With r2SCANh, we obtain for ZnMo3Te2Se2 [P1, no. 1] a theoretical minimum vertical gap between the valence and conduction bands of 1.46 eV, a theoretical SOC-corrected band gap of 1.28 eV and a density of 7.20 g/cm^3.